formula	symmetry	case	theory	lowest optical phonon at the zone centre (negative if imaginary) [cm⁻¹]
Ca4AlGa3Si4H4	P3m1	-	GGA-PBEsol	90.53
trigonal GeSb2O6	P-31m	-	MACE-MPA-0 (machine-learned potential)	-49.82
CuPt-ordered InGaSb2	-	+2% (0001) biaxial strain, out-of-plane dimension fixed	GGA-PBEsol	36.83
tetragonal Ca2TiSiO6	P4/mmm	-	MACE-MPA-0 (machine-learned potential)	-157.1